First-principles data

The (001) surface of CaSn2Bi2 (Cmcm) (4.6 Å film) was studied in DFT (PBEsol), where its E_surf equals 0.47 J m-2.

Within PET-MAD-S 1.6 (machine-learned potential), the (11-20) surface of Mg4PtPdGe2 (P-6m2) (4.4 Å film) is found to have an E_surf of 1.00 J m-2.

Within hybrid DFT (HSE06), ordered Hg0.5Zn0.5Te(100) (Pna2_1, orthorhombic) (7.7 Å thick) is found to have an E_surf of 0.16 J m-2.

Within BEEF-vdW, Ca3CuN2O(110) (P4/mmm, tetragonal) (9.8 Å thick) (remark: doubtful: it includes the strain energy of another functional's geometry) is found to have an E_surf of 0.66 J m-2.

Within DFT (r2SCAN), Ru2Co2NiAl5(11-20) (R-3m, rhombohedral) (4.1 Å thick) (remark: doubtful) is found to have an E_surf of 2.36 J m-2.

AuZn4Ga(110) (P4/mmm, tetragonal) (9.7 Å thick) was studied in DFT (r2SCAN), where its E_surf equals 0.50 J m-2.

Within DFT (r2SCAN), Nb2Co3Ge(10-10) (P6_3/mmc, hexagonal) (12.6 Å thick) is found to have an E_surf of 2.89 J m-2.

Within PET-OMat-S (machine-learned potential), the (001) surface of CoSe2 (Fd-3m) (11.9 Å film) is found to have an E_surf of 0.29 J m-2.

Within DFT (PBEsol), Mg8In3(100) (C2/m, monoclinic) (14.4 Å thick) is found to have an E_surf of 0.77 J m-2.

Within DFT (r2SCAN), the (010) surface of In5PAs4 (Imm2) (10.7 Å film) is found to have an E_surf of 0.59 J m-2.

Within HISS, SrMg4(110) (I4/m, tetragonal) (5.1 Å thick) (remark: doubtful: it includes the strain energy of another functional's geometry) is found to have an E_surf of 0.62 J m-2.

Within DFT (PBEsol), RhPt3(111) (Pm-3m, cubic) (4.5 Å thick) is found to have an E_surf of 2.01 J m-2.